| compound | space group | case | theory | remark | result |
|---|---|---|---|---|---|
| In5Ti2 | P4/mbm | Nb atom occupying a Ti lattice site (Nb_Ti), sublattice concentration 1/8 | r2SCAN+SOC | - | D(E) averaged from about 0.4 eV below to about 0.4 eV above E_F 0.580 states/eV per atom |
| TaRu3B | Pm-3m | neutral Ta interstitial, 40-atom cell | HSE06 | - | D(E) averaged from about 0.4 eV below to about 0.4 eV above E_F 0.232 states/eV per atom |
| GaCu2Y3Mg3 | P31m | neutral vacant Cu site (Va_Cu), simulation box of 27 atoms | HSE06 | - | D(E) averaged from about 0.4 eV below to about 0.4 eV above E_F 0.568 states/eV per atom |
| AlInLa | Pnma | - | PBEsol | - | D(E) averaged from about 0.4 eV below to about 0.4 eV above E_F 0.687 states/eV per atom |
| hcp iron | P63/mmc | Co at a substitutional site (Co_Fe), sublattice concentration 1/36 | r2SCAN+rVV10 | - | D(E) averaged from about 0.4 eV below to about 0.4 eV above E_F 0.955 states/eV per atom; near-E_F spin polarization -72.86 %; total spin moment m_s of the cell 97.01 μ_B; maximum site-projected spin moment 2.845 μ_B |
| Mg3CaBa2 | P4/mmm | neutral B interstitial (B_i), simulation box of 24 atoms | r2SCAN | - | D(E) averaged from about 0.4 eV below to about 0.4 eV above E_F 0.883 states/eV per atom |
| Pt5NiGe4 | Amm2 | neutral Pt vacancy (site 3 of 3), 30-atom cell | EV93 | - | D(E) averaged from about 0.4 eV below to about 0.4 eV above E_F 0.397 states/eV per atom |
| alpha-hafnium diantimonide | - | - | PBEsol | - | D(E) averaged from about 0.4 eV below to about 0.4 eV above E_F 0.304 states/eV per atom |
| gold | Im-3m | Co at a substitutional site (Co_Au), 6.25% Co-doped | SCAN | doubtful: the run may have ended in a false, metastable or unconverged electronic or spin state | D(E) averaged from about 0.4 eV below to about 0.4 eV above E_F 0.509 states/eV per atom; near-E_F spin polarization -44.64 %; total spin moment m_s of the cell 1.819 μ_B; maximum site-projected spin moment 2.071 μ_B |
| In2AlSb3 | P1 | Zn substituting for Al, 1 in 6 | HSE06 | - | D(E) averaged from about 0.4 eV below to about 0.4 eV above E_F 0.341 states/eV per atom |
| Ga3Rh2Sr2 | C2/m | Co atom occupying a Rh lattice site (Co_Rh), sublattice concentration 1/8 | r2SCAN | doubtful: the cells may differ in a second way, such as a distortion that only some of them made, so their differences needn't come from the stated change | D(E) averaged from about 0.4 eV below to about 0.4 eV above E_F 0.424 states/eV per atom |
| AlGa2LaMg | I-4m2 | neutral Al antisite on the Mg site (Al_Mg), simulation box of 25 atoms | HSE06 | - | D(E) averaged from about 0.4 eV below to about 0.4 eV above E_F 0.373 states/eV per atom |
| NiPdK2H6 | P-3m1 | neutral interstitial Ni (Ni_i), simulation box of 30 atoms | r2SCAN | - | D(E) averaged from about 0.4 eV below to about 0.4 eV above E_F 0.117 states/eV per atom |
| Cu5Pt2Mn | Pbam | neutral Pt antisite on the Mn site (Pt_Mn), simulation box of 32 atoms | HSE06 | - | D(E) averaged from about 0.4 eV below to about 0.4 eV above E_F 0.225 states/eV per atom; near-E_F spin polarization -1.19 %; total spin moment m_s of the cell 4.656 μ_B; maximum site-projected spin moment 4.348 μ_B |
| AlAg2 | P4/nmm | Pt atom occupying an Ag lattice site (Pt_Ag) (next to 12 Ag), sublattice concentration 1/16 | HSE06 | doubtful | D(E) averaged from about 0.4 eV below to about 0.4 eV above E_F 0.320 states/eV per atom |
| Mo3Nb2 | R-3m | neutral vacant Mo site (Va_Mo) (next to 4 Mo and 4 Nb), simulation box of 35 atoms | r2SCAN | - | D(E) averaged from about 0.4 eV below to about 0.4 eV above E_F 0.653 states/eV per atom |
| TiPt3TeSe7 | Cm | - | optB88-vdW | - | D(E) averaged from about 0.4 eV below to about 0.4 eV above E_F 0.272 states/eV per atom |
| AuIn2 | Fm-3m | - | AM05 | doubtful | D(E) averaged from about 0.4 eV below to about 0.4 eV above E_F 0.316 states/eV per atom |
| AlGaNAs | P2221 | Se atom occupying an As lattice site (Se_As), sublattice concentration 1/8 | MS-PBEl | - | D(E) averaged from about 0.4 eV below to about 0.4 eV above E_F 0.069 states/eV per atom |
| PtRh2LaB | P4/mmm | neutral vacant Pt site (Va_Pt), simulation box of 30 atoms | r2SCAN | - | D(E) averaged from about 0.4 eV below to about 0.4 eV above E_F 0.228 states/eV per atom |
| Sb3Se2 | R-3m | I atom occupying a Se lattice site (I_Se), sublattice concentration 1/14 | HSE06+D3(BJ) | - | D(E) averaged from about 0.4 eV below to about 0.4 eV above E_F 0.376 states/eV per atom |
| Pt2YGe2 | P4/nmm | neutral C interstitial (C_i), simulation box of 30 atoms | optB88-vdW | - | D(E) averaged from about 0.4 eV below to about 0.4 eV above E_F 0.443 states/eV per atom |
| B20 AlPt | P213 | Ag atom occupying a Pt lattice site (Ag_Pt), sublattice concentration 1/16 | LDA | - | D(E) averaged from about 0.4 eV below to about 0.4 eV above E_F 0.131 states/eV per atom |
| AgAu2Pd5 | Pbam | neutral vacant Pd site (Va_Pd) (site 3 of 3), simulation box of 32 atoms | PBEsol | - | D(E) averaged from about 0.4 eV below to about 0.4 eV above E_F 1.135 states/eV per atom |